Simulation summary

When Pb substituting for In in MgSc2In (Cmcm) (1 in 12) is calculated with mBEEF (remark: doubtful: it includes the strain energy of another functional's geometry), the substitution energy is 0.0 eV. When a substitutional cadmium impurity at the arsenic site in cubic Cu3AsS4 (P-43m) (1 in every 4 substituted) is calculated with r2SCAN, the substitution energy is -0.9 eV. We ran HSE06 on a substitutional antimony impurity at the titanium site in tetragonal Hf2TiO6 (hafnium titanium oxide) (P42/mnm) (1 in every 4 substituted) and found that its substitution energy is 7.0 eV. We ran r2SCAN on Cd substituting for Au in CaAuBi (Cmc21) (1 in 8) and found that its substitution energy is 0.9 eV. We ran r2SCAN on a substitutional bismuth impurity at the zinc site (site 2 of 2) in orthorhombic Zn3WN4 (zinc tungsten nitride) (Pmn21) (1 in every 12 substituted) and found that its substitution energy is 4.1 eV. We ran WC on Mn substituting for Bi (site 1 of 2) in monoclinic BaBiO3 (C2/m) (1 in 6) (remark: doubtful: it includes the strain energy of another functional's geometry) and found that its substitution energy is -1.9 eV. When a substitutional lutetium impurity at the strontium site in orthorhombic distrontium stannate (Cmce) (1 in every 8 substituted) is calculated with r2SCAN, the substitution energy is 0.7 eV. We ran LDA on a substitutional indium impurity at the magnesium site in rhombohedral MgSn2 intermetallic (R32) (1 in every 8 substituted) (remark: doubtful: it includes the strain energy of another functional's geometry) and found that its substitution energy is 0.1 eV. We ran MACE-MPA-0 (machine-learned potential) on In substituting for Ga in Au2GaSn2 (Cmc21) (1 in 6) and found that its substitution energy is 0.1 eV. We ran r2SCAN on a substitutional antimony impurity at the germanium site in monoclinic Pd3PtGe2 (palladium platinum germanide) (C2/c) (1 in every 8 substituted) and found that its substitution energy is 0.6 eV. When a substitutional tantalum impurity at the titanium site in trigonal ZrTi2Te6 (zirconium titanium telluride) (P-31m) (1 in every 6 substituted) is calculated with MACE-MPA-0 (machine-learned potential) (remark: doubtful: it includes the strain energy of another functional's geometry), the substitution energy is 1.1 eV. When a substitutional chlorine impurity at the fluorine site in rhombohedral PdPbF6 (palladium lead fluoride) (R-3) (1 in every 24 substituted) is calculated with r2SCAN, the substitution energy is 1.4 eV. We ran rev-vdW-DF2 on a substitutional lead impurity at the lithium site (next to 1 As, 3 Li and 2 Sb) in orthorhombic Cs2Li4AsSb (Pmm2) (1 in every 16 substituted) (remark: doubtful: it includes the strain energy of another functional's geometry) and found that its substitution energy is 1.5 eV. When a substitutional titanium impurity at the silicon site in A15 trimolybdenum silicide (Pm-3n) (1 in every 8 substituted) is calculated with PBEsol, the substitution energy is 1.4 eV. We ran PBEsol+D3(BJ) on a substitutional aluminum impurity at the gallium site (site 4 of 6) in monoclinic Ga6Te3SeS2 (Cm) (1 in every 18 substituted) (remark: doubtful: it includes the strain energy of another functional's geometry) and found that its substitution energy is 0.0 eV. We ran LDA on a substitutional antimony impurity at the lead site (6-fold site) in shandite-type Pd3Pb2Se2 (1 in every 8 substituted) (remark: doubtful: it includes the strain energy of another functional's geometry) and found that its substitution energy is 0.4 eV. We ran PBEsol on Pb substituting for Al in Ru2CoCu4Al (R3m) (1 in 4) and found that its substitution energy is 2.4 eV. We ran PBEsol on Cd substituting for In (site 2 of 2) in NaScIn2Cl6 (R3) (1 in 8) and found that its substitution energy is 1.2 eV. We ran PBEsol on a substitutional iridium impurity at the tantalum site in monoclinic gadolinium orthotantalate (P2/c) (1 in every 4 substituted) and found that its substitution energy is 9.1 eV. We ran MACE-MPA-0 (machine-learned potential) on a substitutional ruthenium impurity at the manganese site in rhombohedral MnGa4 intermetallic (R-3m) (1 in every 6 substituted) and found that its substitution energy is -0.4 eV. When a substitutional oxygen impurity at the nitrogen site in trigonal HfZrN (hafnium zirconium nitride) (P3m1) (1 in every 9 substituted) is calculated with HSE06 (remark: doubtful: it includes the strain energy of another functional's geometry), the substitution energy is -1.5 eV. We ran r2SCAN on a substitutional bismuth impurity at the indium site in B2 RhIn (1 in every 16 substituted) and found that its substitution energy is 2.1 eV. When a substitutional silver impurity at the iridium site (next to 6 Ir and 6 Ta) in tetragonal Ta4Ir5 intermetallic (I4/mmm) (1 in every 15 substituted) is calculated with PET-OMAD-S (machine-learned potential), the substitution energy is 2.1 eV. When Bi substituting for S (site 4 of 4) in WVS2Se2 (P1) (1 in 8) is calculated with rev-vdW-DF2 (remark: doubtful: it includes the strain energy of another functional's geometry), the substitution energy is 2.3 eV.